{"compound": "gaseous InHEt", "system": "name: ethylhydridoindium", "method": "ωB97M-V//ωB97X-D3(BJ)", "weight of In-centered 5p orbitals in the vertical-ionization hole orbital [%]": 44, "weight of In-centered 5s orbitals in the vertical-ionization hole orbital [%]": 23, "weight of C-centered 2p orbitals in the vertical-ionization hole orbital [%]": 14, "weight of H-centered 1s orbitals in the vertical-ionization hole orbital [%]": 11, "fraction of the vertically ionized orbital outside the occupied free-atom shells [%]": 7, "RMS radius of the orbital vacated by vertical ionization [Å]": 1.9}
{"compound": "gaseous InMe(SiMe3)", "system": "name: methyl(trimethylsilyl)indium", "method": "ωB97M-V//ωB97X-D3(BJ)", "weight of In-centered 5p orbitals in the vertical-ionization hole orbital [%]": 50, "weight of In-centered 5s orbitals in the vertical-ionization hole orbital [%]": 16, "weight of Si-centered 3p orbitals in the vertical-ionization hole orbital [%]": 10, "weight of C-centered 2p orbitals in the vertical-ionization hole orbital [%]": 9, "fraction of the vertically ionized orbital outside the occupied free-atom shells [%]": 8, "RMS radius of the orbital vacated by vertical ionization [Å]": 2.2}
{"compound": "gaseous InH(NMe3)", "system": "name: hydrido(trimethylamine)indium", "method": "ωB97M-V//ωB97X-D3(BJ)", "weight of In-centered 5p orbitals in the vertical-ionization hole orbital [%]": 36, "weight of In-centered 5s orbitals in the vertical-ionization hole orbital [%]": 30, "weight of H-centered 1s orbitals in the vertical-ionization hole orbital [%]": 26, "fraction of the vertically ionized orbital outside the occupied free-atom shells [%]": 4, "RMS radius of the orbital vacated by vertical ionization [Å]": 2.0}
{"compound": "gaseous InH(OH)", "system": "name: hydrido(hydroxo)indium", "method": "ωB97M-V//ωB97X-D3(BJ)", "weight of In-centered 5p orbitals in the vertical-ionization hole orbital [%]": 33, "weight of In-centered 5s orbitals in the vertical-ionization hole orbital [%]": 32, "weight of H-centered 1s orbitals in the vertical-ionization hole orbital [%]": 16, "weight of O-centered 2p orbitals in the vertical-ionization hole orbital [%]": 13, "fraction of the vertically ionized orbital outside the occupied free-atom shells [%]": 7, "RMS radius of the orbital vacated by vertical ionization [Å]": 1.9}
{"compound": "gaseous InH(NMe2)", "system": "name: (dimethylamido)hydridoindium", "method": "ωB97M-V//ωB97X-D3(BJ)", "weight of In-centered 5p orbitals in the vertical-ionization hole orbital [%]": 41, "weight of In-centered 5s orbitals in the vertical-ionization hole orbital [%]": 29, "weight of H-centered 1s orbitals in the vertical-ionization hole orbital [%]": 14, "weight of N-centered 2p orbitals in the vertical-ionization hole orbital [%]": 5, "fraction of the vertically ionized orbital outside the occupied free-atom shells [%]": 7, "RMS radius of the orbital vacated by vertical ionization [Å]": 1.9}
{"compound": "gaseous InH(OEt)", "system": "name: ethoxohydridoindium", "method": "ωB97M-V//ωB97X-D3(BJ)", "weight of In-centered 5p orbitals in the vertical-ionization hole orbital [%]": 32, "weight of In-centered 5s orbitals in the vertical-ionization hole orbital [%]": 30, "weight of H-centered 1s orbitals in the vertical-ionization hole orbital [%]": 16, "weight of O-centered 2p orbitals in the vertical-ionization hole orbital [%]": 14, "fraction of the vertically ionized orbital outside the occupied free-atom shells [%]": 7, "RMS radius of the orbital vacated by vertical ionization [Å]": 1.9}